With DD-PBE0 on HSE06 geometries, we obtain for P on C's site next to interstitial O in 4H-SiC (space group P63mc) (4H polytype, charge 0, spin 1/2, on the quasi-cubic site of C, about C1 symmetry, nucleus: Si with 4 C at 1.91 to 1.93 Å, 3.18 Å from the atom with the most spin) (remark: this charge is never the stable one; probably depends on the cell's size; sensitive to the k-mesh) a net spin on the atom (in its Voronoi cell) of 0.010 electrons.
Calculations on the (Ca_Hf + W_Hf) complex in baddeleyite-type HfO₂ (charge +1, spin 1/2, about C1 symmetry, nucleus: Hf with 7 O at 2.04 to 2.20 Å, 2.09 Å from the atom with the most spin) with r2SCAN on HSE06 geometries (remark: this charge is never the stable one) yield a net spin on the atom (in its Voronoi cell) of -0.018 electrons.
Calculations on a Hg_Ga center in monoclinic Ga₂O₃ (charge 0, spin 1/2, on the Ga site with 6 O at a mean 2.00 Å, about C1 symmetry, nucleus: Hg with 6 O at 2.10 to 2.40 Å, part of the defect and with the most spin) with HSE06 yield a net spin on the atom (in its Voronoi cell) of 0.259 electrons, a net s spin on the atom (in its PAW sphere) of -0.029 electrons, a net p spin on the atom (in its PAW sphere) of -0.019 electrons and a net d spin on the atom (in its PAW sphere) of 0.290 electrons.
Calculations on the (Cd_Ga + V_N) complex in Ga1 N1 (charge +1, spin 1/2, about Cs symmetry, nucleus: Cd with 3 N at 2.17 to 2.18 Å, part of the defect and with the most spin) with HSE06 (remark: this charge is never the stable one) yield a net spin on the atom (in its Voronoi cell) of 0.174 electrons, a net s spin on the atom (in its PAW sphere) of 0.018 electrons, a net p spin on the atom (in its PAW sphere) of 0.052 electrons, a net d spin on the atom (in its PAW sphere) of 0.006 electrons and a net f spin on the atom (in its PAW sphere) of 0.001 electrons.